optB88-vdW on rev-vdW-DF2 geometries predicts that an ordered monolayer of the phosphonic acid C6H7O3P (R-PO(OH)2 → RPO3H* + H*, R = phenyl, H* on a surface anion) on bare monoclinic ZrO2(001) (3.73 molecules per nm², 1 per cell) (remark: this kind of calculation missed its lab check; such changes were mostly too negative; the surface may rebuild to a lower form; includes a rearrangement of the surface) has a work function shift ΔΦ on coating (vacuum-level step, excluding band bending) of -1.47 eV.
rev-vdW-DF2 predicts that an ordered monolayer of the thiol C6HF5S (R-SH → RS* + ½ H2, R = pentafluorophenyl) on pristine Al(111) (3.63 molecules per nm², 2 per cell) (remark: this kind of calculation missed its lab check; such changes were mostly too negative; a thicker slab binds a little more weakly) has a work function shift relative to the uncoated surface of 0.88 eV.
BEEF-vdW on rev-vdW-DF2 geometries gives an ordered monolayer of the carboxylic acid C3H6O2 (R-COOH → RCOO* + ½ H2, R = ethyl) on bare Ni(111) (4.81 molecules per nm², 1 per cell) (remark: this kind of calculation missed its lab check; such changes were mostly too negative) a work function shift relative to the uncoated surface of -1.34 eV.
BEEF-vdW on rev-vdW-DF2 geometries predicts that an ordered monolayer of the sulfonic acid C12H26O3S (R-SO3H → RSO3* + H*, R = dodecyl, H* on a surface anion) on clean rutile GeO$_{2}$ (110) surface (3.74 molecules per nm², 2 per cell) (remark: this kind of calculation missed its lab check; sensitive to the slab's thickness; such changes were mostly too negative) has a work function shift ΔΦ on coating (vacuum-level step, excluding band bending) of -1.90 eV.